formula & space group & case & theory & remark & result \\
\hline
gaseous CF3C≡CF & - & name: tetrafluoropropyne & binary-encounter-Bethe (BEB) theory on Hartree-Fock orbitals with an ωB97M-V threshold & not checked against measurements & energy of the electron-impact ionisation cross-section maximum 110 eV \\
unsupported (100) thin film of brookite-phase TiO2 with 6 cation layers & - & top and bottom surfaces each with 3 H2O added per 28 Å², Miller indices of the 9.2 × 5.4 × 5.1 Å cell & r2SCAN on r2SCAN+rVV10 geometries & the same calculation in r2SCAN+rVV10 missed its lab check & specific surface energy (mean of both faces, relative to the crystal and free H2O at 0 K) -0.56 J m-2; ΔE_ads per H2O vs. the bare slab (exothermic if negative) -0.991 eV \\
the reaction BHOH* → BH* + OH* on W(110) & - & - & RPBE//rev-vdW-DF2 & not checked against measurements & reaction energy for separately adsorbed reactants and products 0.14 eV \\
Cu & Fm-3m & free-standing 0.76 nm thick (110) film, 6 atomic layers, with 5.5 Cl atoms/nm² adsorbed in an ordered layer on the top face, 300 K, current along [1-10], by projection on atomic spheres & r²SCAN & - & proportion of the total ballistic conductance G_bal in atomic plane 6, counting from the top 16.0 % \\
hydroxylated m-ZrO2(-111) surface (4.5 bridging OH/nm²) & - & reaction RuCp2 → Ru(C5H5)* + C5H5* (RuCp2 = bis(cyclopentadienyl)ruthenium), lateral cell area 1.33 nm², under 10 Pa of gas & transition-state theory on optB88-vdW//r2SCAN+rVV10 & r2SCAN+rVV10 missed its lab check on sticking probabilities; the saddle may be that of another motion; with estimated vibrations & log k (base 10, k in s⁻¹) for the surface reaction from the adsorbed state at 250 °C -6.6 \\
PSG with a 1:8 P:Si atomic ratio (modeled as Si32P4O74) & - & one H2O molecule, transition-state structure in a ring of 8 Si, 1 P and 9 O atoms at the bottleneck of a single cell, with a closest contact of 1.78 Å (H–O), centered 2.15 Å from the nearest atom in the unperturbed amorphous network & r2SCAN+rVV10 & the glass is a bond-switching model & harmonic wavenumber ν̃ of the 7th highest guest mode in a rigid glass matrix 240 cm-1; harmonic wavenumber ν̃ of the 8th highest guest mode in a rigid glass matrix 220 cm-1 \\
fragmentation of adsorbed Al(C2H5)2F into Al(C2H5)F and C2H5 adspecies on Al-terminated RuAl(100) & - & - & RPBE//rev-vdW-DF2 & - & activation barrier relative to the adsorbed reactant 0.78 eV; transition-state energy relative to the gas-phase reactant -0.23 eV \\
gas-phase reaction Zr(vinyl)Cl3 → ZrCl3 + vinyl & - & - & a collision-limit estimate on ωB97M(2)//PBE0-D3(BJ) & not checked against measurements & log10 of the upper-bound first-order rate constant (s⁻¹) in the high-pressure limit at 200 °C -18.1; log10 of the upper-bound first-order rate constant (s⁻¹) in the high-pressure limit at 300 °C -11.8; log10 of the upper-bound first-order rate constant (s⁻¹) in the high-pressure limit at 400 °C -7.3 \\
diamond cubic silicon & Fd-3m, No. 227 & substitutional cobalt atom (Co_Si), lowest formation energy configuration for each q & HSE & - & algebraically smallest eigenvalue of P_ij, the elastic dipole tensor, in the 0 charge state (positive if the crystal expands) -4.4 eV; intermediate eigenvalue of the elastic dipole tensor in charge state 0 (positive for lattice expansion) -4.4 eV; maximum eigenvalue of the elastic dipole tensor P_ij for q = 0 (positive = expansive) 4.0 eV \\
amorphous InGaZnO4 surface at a coverage of 6.9 OH per nm² & - & C atom (bonded to 3 H and N; one of 10 alike) of intact adsorbed Ta(NMe2)5, areal coverage of 0.86 per square nanometer & r2SCAN+rVV10 & one small patch, and a learned potential made the glass; the surface is metastable, as it has a lower form; at best metastable, as a reacted form is lower & smallest bond length d(C–H) 1.09 Å; length of the longest carbon–hydrogen bond 1.10 Å; r(C-N) 1.44 Å; vertical distance above the highest heavy atom of the adsorbate-free surface 0.5 Å \\
an O vacancy with added N near the interface of amorphous HfO2 on amorphous InGa3Zn2O8 & - & 0.7 Å into the amorphous InGa3Zn2O8 from interface 1 & HSE & one site in one model; includes a wider rearrangement of the stack; not checked against measurements & energy required to remove the N atom to a free neutral atom at fixed defect charge +1 4.23 eV \\
the first transition state in the aqueous cleavage of the Si-O bond of Si(OSiH3)(OH)F-OSiH3 (a cluster model of SiO2) by OH⁻ & - & 3 further explicit waters, etchant at 1 mol/L, associative path; at this point: Si-O forms & B3LYP-D4/C-PCM & - & silicon–oxygen separation along the bond to the leaving group 1.622 Å; imaginary frequency magnitude 60 cm-1; incipient Si–O bond length 2.731 Å; angle between the incoming and leaving groups at the reaction center 79 degrees \\